DFT results

dielectric-dependent r2SCAN hybrid on r2SCAN geometries gives the undissociated screw dislocation in AlAs (F-43m) (Burgers vector 1/2⟨110⟩, line along ⟨110⟩, core structure: glide set, reconstructed with a double period, dipole array with cores 20 Å apart) (remark: the same calculation in HSE06 missed its lab check) a highest occupied level relative to the bulk VBM (bulk band gap 2.35 eV) of 0.24 eV and an E_LUMO − E_VBM(bulk) (bulk Eg = 2.35 eV) of 1.99 eV.